DFT results

interstitial H near the Si(001)/Si2N2O interface, 1.3 Å into the Si from interface 2, bonded to 2 Si at charge +1, bonded to 1 Si at charge -1 by HSE06 (remark: one site in one model) => M_tot (spin) for charge state 0 1 Bohr magnetons, shortest bond distance from the H atom, to a neighbouring Si, charge state 0 1.508 angstrom, IAO charge of the H atom, charge state 0 -0.17 e, highest Hirshfeld atomic spin density, on Si, q = 0 0.42 Bohr magnetons
In_Hf near the a-HfO2/a-In3GaZn2O8 interface, 1.2 Å into the amorphous HfO2 from interface 1, at a site bonded to 6 O by HSE06 (remark: one site in one model) => M_tot (spin) for charge state -1 0.00 Bohr magnetons, shortest bond distance from the In atom, to a neighbouring O, charge state -1 2.065 angstrom, IAO charge of the In atom, charge state -1 1.20 e
Mo_Al near the a-Al2O3/a-InGaZnO4 interface, 0.6 Å into the amorphous Al2O3 from interface 2, at a site bonded to 4 O by HSE06 (remark: one site in one model) => M_tot (spin) for charge state +2 1 Bohr magnetons, shortest bond distance from the Mo atom, to a neighbouring O, charge state +2 1.751 angstrom, IAO charge of the Mo atom, charge state +2 1.80 e, highest Hirshfeld atomic spin density, on Mo, q = +2 0.76 Bohr magnetons
N on O's site with added H near the interface of amorphous Al2O3 on β-Ga2O3(-201), 1.1 Å into the β-Ga2O3 from interface 1 by HSE06 (remark: one site in one model; the passivant doesn't stay bonded at the defect; its depth differs with its charge) => M_tot (spin) for charge state +1 1 Bohr magnetons, highest Hirshfeld atomic spin density, on N, q = +1 0.78 Bohr magnetons
Se vacancy with added F near the interface of h-BN on monolayer WSe2, 1.6 Å into the monolayer WSe2 from interface 1 by HSE06+D3(BJ) (remark: one site in one model) => M_tot (spin) for charge state -1 0.00 Bohr magnetons, shortest bond distance from the F atom, to a neighbouring W, charge state -1 2.170 angstrom, IAO charge of the F atom, charge state -1 -0.55 e
interstitial H atom close to the interface between SiO2 and Si(001) (model no. 2), 0.1 Å into the Si from interface 1, bonded to 2 Si at charge +1, bonded to 1 Si at charge -1 by HSE06 (remark: one site in one model; its rebonding leaves an atom further out short of a bond) => M_tot (spin) for charge state 0 1 Bohr magnetons, shortest bond distance from the H atom, to a neighbouring Si, charge state 0 1.506 angstrom, IAO charge of the H atom, charge state 0 -0.14 e, highest Hirshfeld atomic spin density, on Si, q = 0 0.52 Bohr magnetons
oxygen-vacancy–nitrogen complex near the interface of m-HfO2(001) grown on a-SiO2, 5.9 Å into the monoclinic HfO2 from interface 1 by HSE06 (remark: one site in one model) => M_tot (spin) for charge state +1 0.00 Bohr magnetons, shortest bond distance from the N atom, to a neighbouring O, charge state +1 1.487 angstrom, IAO charge of the N atom, charge state +1 -0.56 e
O vacancy with added H and F near the interface of nitrided SiO2 on the polar faces of 4H-SiC, 0.9 Å into the amorphous SiO2 from interface 1, the Si face, (0001), of 4H-SiC against nitrided SiO2 by HSE06 (remark: one site in one model) => M_tot (spin) for charge state +1 1 Bohr magnetons, highest Hirshfeld atomic spin density, on C, q = +1 0.65 Bohr magnetons
Sb substituting for the Si of a Si dangling bond with three N back-bonds near the interface of Si3N4 on the polar faces of Al0.25Ga0.75N, 5.1 Å into the amorphous Si3N4 from interface 2, the N face, (000-1), of Al0.25Ga0.75N against Si3N4 by HSE06 (remark: one site in one model) => M_tot (spin) for charge state -1 1 Bohr magnetons, shortest bond distance from the Sb atom, to a neighbouring N, charge state -1 2.055 angstrom, IAO charge of the Sb atom, charge state -1 0.87 e, highest Hirshfeld atomic spin density, on Sb, q = -1 0.56 Bohr magnetons
2 added H at a regular Ge-Ge bond near the nitridated GeO2/Ge(001) interface, 1.1 Å into the Ge from interface 2 by HSE06 (remark: one site in one model) => M_tot (spin) for charge state +1 1 Bohr magnetons, highest Hirshfeld atomic spin density, on Ge, q = +1 0.41 Bohr magnetons
V_As near the interface of coherently strained In0.5Ga0.5As on InP(001), 9.6 Å into the In0.5Ga0.5As from interface 2, at a site bonded to 2 Ga + 2 In by HSE06 (remark: one site in one model) => M_tot (spin) for charge state +2 1 Bohr magnetons, d_min(In–In) across the vacancy, q = +2 3.89 angstrom, highest Hirshfeld atomic spin density, on In, q = +2 0.24 Bohr magnetons
V_O–2F complex near the a-SiO2/β-Ga2O3(-201) interface, 1.0 Å into the β-Ga2O3 from interface 1 by HSE06 (remark: one site in one model) => M_tot (spin) for charge state 0 0.00 Bohr magnetons
oxygen vacancy (V_O) close to the interface between amorphous ZrO2 and amorphous Al2O3, 2.0 Å into the amorphous ZrO2 from interface 1, at a site bonded to 3 Zr by HSE06 (remark: one site in one model) => M_tot (spin) for charge state +1 1 Bohr magnetons, d_min(Zr–Zr) across the vacancy, q = +1 3.56 angstrom, highest Hirshfeld atomic spin density, on Zr, q = +1 0.43 Bohr magnetons
interstitial Ti in Si-rich a-SiN:H (13 at.% H), charge 0, mean over cells by r2SCAN (remark: the glass is a bond-switching model) => total spin moment at the initial state (IS) of the hop 1 Bohr magnetons, Ti nearest-neighbor distance before migration 1.89 angstrom, distortion energy of the amorphous matrix in the initial state of migration 6.12 eV
O interstitial near the interfaces of Hf0.5Zr0.5O2 on SiO2 on Si(001), 0.6 Å into the Si from interface 1, the upper (001) face of Si against SiO2, bonded to 2 Si at charge 0, bonded to 2 Si at charge -2 by HSE06 (remark: one site in one model; the defect moves or rebonds away from this site) => M_tot (spin) for charge state 0 0.00 Bohr magnetons, shortest bond distance from the O atom, to a neighbouring Si, charge state 0 1.610 angstrom, IAO charge of the O atom, charge state 0 -0.91 e
an O vacancy with added H near the interface of amorphous ZrO2 on amorphous SiO2, 0.3 Å into the amorphous ZrO2 from interface 1 by HSE06 (remark: one site in one model; the passivant doesn't stay bonded at the defect) => M_tot (spin) for charge state +3 0.00 Bohr magnetons, shortest bond distance from the H atom, to a neighbouring O, charge state +3 0.974 angstrom, IAO charge of the H atom, charge state +3 0.39 e